First-principles data

- monoclinic RbAuI3 (C2/m): PW91 (remark: doubtful: it includes the strain energy of another functional's geometry) formation energy -0.81 eV atom⁻¹
- trigonal PdInSn (P3m1), (11-20) surface plane, 8.6 Å film: r2SCAN (remark: doubtful) average DOS within approximately ±0.2 eV of the Fermi level 0.435 states/eV per atom
- monoclinic ordered Zr0.5Ti0.5Si (P21/m), substitutional Al on the Si site (Al_Si) (next to 2 Si, 3 Ti and 4 Zr), 25% Al: PBEsol average DOS within approximately ±0.4 eV of the Fermi level 0.456 states/eV per atom
- CoFe (Pm-3m), (110) surface, 9.9 Å film: PBE average DOS within approximately ±0.2 eV of the Fermi level 0.705 states/eV per atom, spin polarization around the Fermi energy -61.86 %, maximum atom-resolved spin moment 2.764 Bohr magnetons